Computed values

DD-r2SCAN gives Fe on Zr's site in monoclinic ZrO2 [P21/c] (net spin 4 μB at charge 0 and 5 μB at charge -1) (remark: the spin is unsure; the host also self-traps holes; such barriers missed their lab check, and real ones can be far lower) a ΔE_b for h⁺ capture (Marcus), initial charge state -1 of 0.00 eV.

DFT (r2SCAN) predicts that P on C's site next to Ti on Si's site in 4H-SiC [P63mc] (on the quasi-cubic site of C and the quasi-cubic site of Si, net spin 0 μB at charge +1 and 1 μB at charge 0) (remark: such barriers missed their lab check, and real ones can be far lower) has a ΔE_b for e⁻ capture (Marcus), initial charge state +1 of 0.05 eV and a ΔE_b for h⁺ capture (Marcus), initial charge state 0 of 2.28 eV.

DD-r2SCAN gives the C_O defect in bixbyite In₂O₃ (net spin 0 μB at charge +6 and 1 μB at charge +5) (remark: it has rearranged away from the named sites; one charge is never the lowest (negative U); an unsure charge correction; from an extrapolated curve; such barriers missed their lab check, and real ones can be far lower) a ΔE_b for e⁻ capture (Marcus), initial charge state +6 of 0.26 eV.

DD-r2SCAN predicts that interstitial H next to interstitial O in monoclinic HfO2 [P21/c] (net spin 1 μB at charge -2 and 0 μB at charge -3, in a metastable form at charge -3) (remark: one charge is never the lowest (negative U); the pair isn't bound at some charges; the carrier changes its orbital on the way; one vibration describes it poorly; the host also self-traps holes; from an extrapolated curve; such barriers missed their lab check, and real ones can be far lower) has a ΔE_b for h⁺ capture (Marcus), initial charge state -3 of 0.05 eV.

hybrid DFT (HSE06) predicts that Au on Si's site in zinc-blende SiGe [F-43m] (an ordered alloy, net spin 1 μB at charge 0 and 0 μB at charge -1) (remark: the spin is unsure; such barriers missed their lab check, and real ones can be far lower) has a ΔE_b for e⁻ capture (Marcus), initial charge state 0 of 0.60 eV and a ΔE_b for h⁺ capture (Marcus), initial charge state -1 of 0.29 eV.

HISS gives the P_O defect in beta-Ga₂O₃ (on the O site with 3 Ga neighbours at a mean 1.87 Å, net spin 1 μB at charge +2 and 0 μB at charge +1, in a metastable form at charge +2) (remark: one charge is never the lowest (negative U); the host also self-traps holes; such barriers missed their lab check, and real ones can be far lower) a ΔE_b for h⁺ capture (Marcus), initial charge state +1 of 0.02 eV.

HISS gives the Vac_N–Ge_Ga pair in GaN (net spin 0 μB at charge +2 and 1 μB at charge +1, in a metastable form at charge +1) (remark: the pair isn't bound at some charges; such barriers missed their lab check, and real ones can be far lower) a ΔE_b for e⁻ capture (Marcus), initial charge state +2 of 0.06 eV, a hole capture barrier E_b (classical, CCD, initial charge state q = +1) of 1.55 eV and a ΔE_b for h⁺ capture (Marcus), initial charge state +1 of 1.07 eV.

hybrid DFT (HSE06) gives the Re_Al defect in AlN (net spin 0 μB at charge 0 and 1 μB at charge -1, in a metastable form at charge -1) (remark: such barriers missed their lab check, and real ones can be far lower) a ΔE_b for e⁻ capture (Marcus), initial charge state 0 of 0.02 eV.

DFT (r2SCAN) predicts that the Vac_O–Y_Zr pair in HfZrO₄ [Pc] (on the O site with 1 Hf + 2 Zr neighbours at a mean 2.11 Å, net spin 0 μB at charge +1 and 1 μB at charge 0) (remark: such barriers missed their lab check, and real ones can be far lower) has a ΔE_b for e⁻ capture (Marcus), initial charge state +1 of 0.02 eV.

DFT (r2SCAN) predicts that the Vac_N–O_N pair in β-Si₃N₄ [P6₃/m] (on the N site with 3 Si neighbours at a mean 1.73 Å and the N site with 3 Si neighbours at a mean 1.74 Å, net spin 0 μB at charge +2 and 1 μB at charge +1, in a metastable form at charge +2) (remark: one charge is never the lowest (negative U); the pair isn't bound at some charges; such barriers missed their lab check, and real ones can be far lower) has a ΔE_b for e⁻ capture (Marcus), initial charge state +2 of 1.06 eV, a hole capture barrier E_b (classical, CCD, initial charge state q = +1) of 0.01 eV and a ΔE_b for h⁺ capture (Marcus), initial charge state +1 of 0.02 eV.

DFT (r2SCAN) predicts that the N_B defect in h-BN (net spin 0 μB at charge 0 and 1 μB at charge -1) (remark: the same atoms are lower as another defect; one vibration describes it poorly; from an extrapolated curve; such barriers missed their lab check, and real ones can be far lower) has a ΔE_b for e⁻ capture (Marcus), initial charge state 0 of 0.33 eV.

DD-r2SCAN gives the S_Zn defect in zinc blende ZnS (net spin 0 μB at charge 0 and 1 μB at charge -1) (remark: a lower electronic state was found; the carrier changes its orbital on the way; one vibration describes it poorly; such barriers missed their lab check, and real ones can be far lower) a ΔE_b for e⁻ capture (Marcus), initial charge state 0 of 0.11 eV and a ΔE_b for h⁺ capture (Marcus), initial charge state -1 of 0.21 eV.

HISS gives In on P's site in zinc-blende InP [F-43m] (net spin 3 μB at charge +1 and 2 μB at charge 0) (remark: such barriers missed their lab check, and real ones can be far lower) a ΔE_b for e⁻ capture (Marcus), initial charge state +1 of 0.33 eV, a hole capture barrier E_b (classical, CCD, initial charge state q = 0) of 0.39 eV and a ΔE_b for h⁺ capture (Marcus), initial charge state 0 of 0.26 eV.

DD-r2SCAN predicts that the Vac_C–O_C pair in cubic diamond (C) (net spin 3 μB at charge -1 and 2 μB at charge -2) (remark: the spin is unsure; a lower electronic state was found; such barriers missed their lab check, and real ones can be far lower) has a ΔE_b for e⁻ capture (Marcus), initial charge state -1 of 0.04 eV.

DFT (r2SCAN) predicts that the Os_Ti defect in rutile (TiO₂) (net spin 0 μB at charge +4 and 1 μB at charge +3) (remark: an unsure charge correction; depends on the cell's size; such barriers missed their lab check, and real ones can be far lower) has a ΔE_b for e⁻ capture (Marcus), initial charge state +4 of 0.53 eV.

HISS gives the Al_Y defect in cubic Y₂O₃ [Ia-3] (on the Y site with 6 O neighbours at a mean 2.28 Å, net spin 0 μB at charge 0 and 1 μB at charge -1) (remark: from an extrapolated curve; such barriers missed their lab check, and real ones can be far lower) a ΔE_b for e⁻ capture (Marcus), initial charge state 0 of 0.14 eV.

DD-r2SCAN predicts that the Fᵢ–Al_Si pair in low quartz (SiO₂) (net spin 0 μB at charge 0 and 1 μB at charge -1) (remark: the same atoms are lower as another defect; a lower electronic state was found; the carrier changes its orbital on the way; one vibration describes it poorly; such barriers missed their lab check, and real ones can be far lower) has a ΔE_b for e⁻ capture (Marcus), initial charge state 0 of 0.21 eV, a hole capture barrier E_b (classical, CCD, initial charge state q = -1) of 0.02 eV and a ΔE_b for h⁺ capture (Marcus), initial charge state -1 of 0.05 eV.

DD-r2SCAN gives the Vac_Sc defect in cubic Sc₂O₃ [Ia-3] (on the Sc site with 6 O neighbours at a mean 2.12 Å, net spin 0 μB at charge +1 and 1 μB at charge 0) (remark: the spin is unsure; may be a broken-symmetry spin state; the carrier changes its orbital on the way; such barriers missed their lab check, and real ones can be far lower) a ΔE_b for h⁺ capture (Marcus), initial charge state 0 of 0.01 eV.

DD-r2SCAN predicts that interstitial O in hexagonal La2O3 [P-3m1] (net spin 1 μB at charge -1 and 0 μB at charge -2) (remark: one charge is never the lowest (negative U); the carrier changes its orbital on the way; the host also self-traps holes; such barriers missed their lab check, and real ones can be far lower) has a ΔE_b for h⁺ capture (Marcus), initial charge state -2 of 0.13 eV.

HISS predicts that the Ir_Ga defect in GaP (net spin 3 μB at charge -1 and 2 μB at charge -2) (remark: the spin is unsure; such barriers missed their lab check, and real ones can be far lower) has a ΔE_b for e⁻ capture (Marcus), initial charge state -1 of 0.04 eV.

hybrid DFT (HSE06) gives Mn on Hf's site in HfSiO4 [I41/amd] (net spin 5 μB at charge +2 and 4 μB at charge +1) (remark: the spin is unsure; one vibration describes it poorly; from an extrapolated curve; such barriers missed their lab check, and real ones can be far lower) a ΔE_b for h⁺ capture (Marcus), initial charge state +1 of 0.24 eV.